crystal, symmetry, case, functional, result
Ti3MoRu2, No. 123, -, MS0, cell volume per atom 14.8 Å³ per atom
Ag2AlBS4, I-4, "+1.5% biaxial strain in the (001) plane, other dimensions held", DFT (r2SCAN), lowest optical phonon frequency at Γ (imaginary shown as negative) 39.34 cm⁻¹; mean electronic dielectric constant ε_∞ 5.991; orientationally averaged refractive index in the long-wavelength limit 2.448; refractive index difference n_e − n_o -0.101
PbSn3Te2Se2, Cmmm, -, DFT (PBEsol), formation energy from the elements -0.35 eV per atom
CsGeSbBr6, No. 149, -, DFT (PBEsol), cell volume per atom 39.9 Å³ per atom